At the PBEsol level, the cation-first InP/GaIn$_{3}$As$_{4}$ interface with GaIn$_{3}$As$_{4}$ under −1.2% strain shows a barrier strain magnitude of 0.519 %.

According to HSE06, with the vacuum from r2SCAN+rVV10, the (001) surface of InOCl [Pmmn] has a HSE06 ionization potential of the most stable surface of 8.73 eV and an EA (HSE06) of 4.72 eV.